Task: estimate the r2SCAN, against HSE06's band edges result for Fe_{Ga} in gallium niobate (C2/m).
Answer: defect's donor level, below the conduction-band bottom 3.42 eV, defect's acceptor level, above the valence-band top 3.94 eV and defect's deepest level, from the nearer band edge 1.70 eV

Task: estimate the r2SCAN, against HSE06's band edges result for Co_{Si} in Ag2CdSiTeS3 (Cm).
Answer: defect's donor level, below the conduction-band bottom 1.44 eV, defect's acceptor level, above the valence-band top 0.40 eV, defect's deepest level, from the nearer band edge 0.40 eV, peak of the defect's emission 0.97 eV and defect's classical barrier to capture 1.83 eV

Q: What does a hydrogen-like model (on r2SCAN's band mass) give for Sb_{Ge} in Sn3GeO8 (Immm) (remark: a hydrogen-like estimate)?
A: The defect's donor level, below the conduction-band bottom is 0.02 eV and the defect's deepest level, from the nearer band edge is 0.02 eV.

Q: What does a hydrogen-like model (on r2SCAN's band mass) give for interstitial Na in InGa2AlO6 (C2/c) (remark: a hydrogen-like estimate)?
A: The defect's donor level, below the conduction-band bottom is 0.04 eV and the defect's deepest level, from the nearer band edge is 0.04 eV.